Simulation summary

r²SCAN+rVV10 gives a surface Ga atom (bonded to 3 N, and to F of the adsorbate; 0.2 Å above the adsorbate-free surface's top heavy atom; one of 3 alike) beside reacted NF3 (split into N2 (with N from the slab, on Ga) and 3 × F (on Ga)) on clean GaN(10-10) surface (1.01 nm⁻² coverage) (remark: other products may be lower) a smallest bonded Ga–N distance of 1.91 Å, a largest bonded Ga–N distance of 2.17 Å and a Ga–F bond length to the adsorbate of 1.74 Å.
HSE06 predicts that the scandium-vacancy pair (Sc_Al–V_N) in wurtzite AlN (charge state -1, S = 1, approximately Cs symmetry) has a total aluminum spin population of 0.92 electrons, a total nitrogen spin population of 0.42 electrons and a total scandium spin population of 0.66 electrons.
LAK + Landauer transport predicts that nickel at a Σ5 (001) twist boundary in body-centered cubic molybdenum (solute in place of Mo, solute density per area 1.01 nm⁻²) (remark: the same calculation in r2SCAN missed its lab check on pure metals' clean boundaries; may not be converged) has an increase in resistance-area product over the clean boundary of 0 fΩ m², an areal resistance of 1.19 fΩ m², a mean electron reflectance of 58.7 % and a specific Landauer conductance (per unit area) of 0.4942 ×10¹⁵ S/m².
r2SCAN gives a Ga atom (bonded to 5 O; to 4 O without the defect; 2.51 Å from the defect) at interstitial H (charge -1; as a hydroxyl; nearest metals Ga at 2.5 Å, Ga at 2.5 Å, Ga at 2.5 Å, Ga at 2.6 Å and In at 2.8 Å) in amorphous ternary oxide containing indium and gallium in a mole ratio of 1 to 2 (remark: not checked against measurements; a learned potential made the glass; metals trap two of the electrons, and in HSE06 such forms are almost never as stable as charge +1; includes a lasting rearrangement of the glass; without the cell's charged background, about 0.2 eV higher per unit of positive charge; with the core hole its sign may differ) an initial-state Ga 1s core-level binding energy shift relative to the Ga average in the defect-free film of -0.09 eV and an initial-state ΔBE(Ga 1s) vs. the same atom without the defect of -0.23 eV.
rev-vdW-DF2//r²SCAN+rVV10 predicts that the reaction InCH3(g) → InCH3* (adsorption of a growth species) on InN (0001) surface, 2×2, In adatoms, otherwise adsorbate-free (1.30 nm² supercell) (remark: not checked against measurements; its electronic state is in doubt) has an adsorption energy (negative values indicate binding) of -2.38 eV.
ωB97X-D3(BJ) predicts that the vapor-phase conversion of Pt(CH3)2(CO)2 into Pt(C2H5)(CH3)2I(CO)2 via CH3CH2I oxidative addition has a Hirshfeld atomic charge q(Pt) in the product of 0.44 e.
PBEsol on r²SCAN geometries gives an In atom inserted into amorphous LaAlO3 (charge q = +2, EF − E_VBM = Eg/2, mean of the per-cell minimum-energy sites) (remark: not checked against measurements; a learned potential made the glass) an E_sol vs. bulk In of 1.51 eV and a solution energy relative to an isolated In atom of -1.21 eV.
r2SCAN predicts that W on Hf's site next to interstitial H in monoclinic HfO2 in P21/c (net spin 2 μB at charge -1 and 1 μB at charge -2, in a metastable form at charge -2) (remark: one charge would lose its carrier to a band; the host also self-traps holes; such values missed their lab check) has a PL band width W(0 K) for hole capture by the -2 state of 0.50 eV.